First-principles data

[PBEsol+D3] B1 indium nitride, Br_N defect, 1 of 16 replaced (remark: doubtful: it includes the strain energy of another functional's geometry): substitution energy E_sub = 2.46 eV
[HISS+SOC] trigonal Na2SrO2 (P-3m1): calculated electronic band gap = 5.12 eV
[HSE06] α-diniobium carbide (Pnma), Ge_C defect, 1 of 8 replaced: N(E) within ~0.4 eV of EF = 0.289 states/eV per atom
[r2SCAN] cubic nickel arsenic sulfide (NiAsS) (P2_13), S_Ni[0] defect, 24-atom cell, chemical potentials of the pure elements: E_form = 2.38 eV
[HSE06] monoclinic BaSr2TeS2 (Cc): average distance d_avg from S to the 6 nearest atoms = 3.152 Å, average distance d_avg from Te to the 6 nearest atoms = 3.306 Å
[PBEsol] Ti2Pt2Cu2InAl (P-4m2), W substituting for Ti (14-fold site), 1 in 8: substitution energy E_sub = 2.49 eV
[HSE06] theta-alumina, Sc_Al defect (6-fold site), 1 of 24 replaced: calculated largest energy gap near the Fermi level = 6.559 eV, calculated energy of the lowest unoccupied state relative to the highest occupied state = 6.559 eV [measured: undoped Al2O3 (θ, C2/m): band gap = 7.4 eV]
[HISS] tetragonal La2Rh2Pd(100) (P4/mbm), 11.0 Å thick film: work function = 2.79 eV